{"compound": "m-HfO₂", "system": "Y_Hf, charge 0, spin 1/2, about C1 symmetry, nucleus: O with 3 Hf at 2.05 to 2.16 Å, 2.62 Å from the atom with the most spin", "method": "r2SCAN on HSE06 geometries", "remark": "a lower, rearranged state exists", "quadrupole coupling eQVzz/h of ¹⁷O [MHz]": -1.64, "net spin on the atom (in its Voronoi cell) [electrons]": 0.109}